α-cristobalite SiO₂(101) surface with 4.9 single silanol groups per nm², band of the O-H stretch of hydrogen-bonded OH bonded to Ge (the lower in wavenumber of 2 such; one mode per cell) at the reacting site after the step Ge-O-H* + Hf(NMe2)4 → Ge-O-Hf(NMe2)3* + HNMe2 (earlier: GeCl4 binds at O-H and loses Cl as HCl, then H2O replaces the grafted group's Cl with OH, releasing HCl (three times)), supercell cross-section 1.6 nm² by DFT-PBEsol (remark: not checked against measurements; the product may have lower forms; rough, from few k-points) -> infrared band strength per cell, summed over the two in-plane axes 1200 km/mol